{"compound": "gas-phase ligand exchange MoO2(acac)2 + Al(CH3)2Cl → MoO2(acac)Cl + Al(acac)(CH3)2", "system": "acac: acetylacetonate", "method": "ωB97X-D3(BJ)", "interatomic distance R(Mo-Cl) of the newly created bond in the first product [Å]": 2.30, "Mayer bond order of the new Mo-Cl bond in the first product": 0.99, "net atomic charge of Mo in the first product by Hirshfeld partitioning [e]": 0.92, "r_Al–O (new bond in product 2) [Å]": 1.85, "second-product Mayer bond order for the newly created Al–O bond": 1.34, "Al Hirshfeld charge (product 2) [e]": 0.50}